r2SCAN run on TiB2 (titanium diboride) [P6/mmm], diffusion of interstitial hydrogen (remark: not checked against measurements) finished: migration barrier for diffusion within the (001) plane (without zero-point energy) = 0.53 eV, migration barrier for diffusion within the (001) plane (with zero-point energy) = 0.50 eV
RPBE on rescaled r2SCAN geometries run on V2AlC [P63/mmc], H migration by the interstitial mechanism (remark: not checked against measurements) finished: migration barrier for diffusion within the (001) plane (without zero-point energy) = 0.35 eV, migration barrier for diffusion within the (001) plane (with zero-point energy from r2SCAN) = 0.40 eV
RPBE on rescaled r2SCAN geometries run on Ta2C (tantalum hemicarbide) [P-3m1], diffusion of interstitial hydrogen (remark: not checked against measurements) finished: migration barrier for diffusion within the (001) plane (without zero-point energy) = 0.42 eV, migration barrier for diffusion within the (001) plane (with zero-point energy from r2SCAN) = 0.39 eV
PBEsol on rescaled r2SCAN geometries run on NbAl3 [I4/mmm], H migration by the interstitial mechanism (remark: not checked against measurements) finished: migration barrier for diffusion within the (001) plane (without zero-point energy) = 0.54 eV, migration barrier for diffusion within the (001) plane (with zero-point energy from r2SCAN) = 0.55 eV